Formula	System	Functional	Remark	Work function with the adsorbate [eV]
uncovered (111) face of iridium	adsorbed product of the step OMe* → H2C=O* + H* (earlier: OMe is adsorbed alone), θ = 0.98 nm⁻²	r2SCAN on r2SCAN+rVV10 geometries	the product may have lower forms	5.28
ruthenium (0001) bearing a complete H adlayer in the fcc positions	reacted SiH2(NHtBu)2 (turned into C8H23N2Si (with H from the slab, on Ru)), θ = 0.63 nm⁻²	r2SCAN on r2SCAN+rVV10 geometries	other products may be lower	3.45
distorted cubic TaN(100) without adsorbates	intact adsorbed W(CO)6, θ = 0.65 nm⁻²	r2SCAN on r2SCAN+rVV10 geometries	the thin slab distorts; the surface is metastable, as it has a lower form; a lower magnetic state wasn't used	4.24